DFT (r2SCAN) gives Be4NbVN6 (#1) a formation energy of -1.1 eV/atom.
r2SCAN+U gives Bi3Co2NbO9 (#7) a largest atomic moment of 2.60 μB, a magnetisation of 0.00 T and a lead of parallel spins over the best other order of -25.5 meV per magnetic atom.
DFT (r2SCAN) predicts that sulvanite-type copper tantalum telluride has a volume of 26 Å³/atom.
DFT (r2SCAN) predicts that 3C-silver has a product of λ and the phonons' mean square energy of 26 meV² and a logarithmic mean energy of the phonons that couple in r2SCAN, with any correction for spin-orbit coupling of 12.1 meV.